DFT results

Q: What does r2SCAN+U give for Na6Mn2GaO3F7 [P3m1]?
A: The volumetric mass density is 3.48 g cm⁻³ and the E_hull (compound itself excluded from the hull) is 24 meV atom⁻¹.